Simulation summary

compound; case; theory; Ir-I distance (new bond in the first product) [Å]; Ir-I Mayer bond order (new bond in the first product); Hirshfeld charge on the Ir in the first product [e]; H-C distance (new bond in the second product) [Å]; H-C Mayer bond order (new bond in the second product)
gas-phase protolysis Ir(MeCp)(chd) + HI → Ir(chd)I + MeCpH; MeCpH: 1-methylcyclopentadiene, chd: 1,3-cyclohexadiene; ωB97X-D3(BJ); 2.52; 1.01; 0.10; 1.11; 0.92